Formula; Space group; Case; Theory; Density of states within about 0.4 eV of the Fermi energy [states/eV per atom]
hexagonal Nb3S4; P63/m, #176; neutral He in an interstitial position, calculated in a cell of 28 atoms; PBEsol; 0.389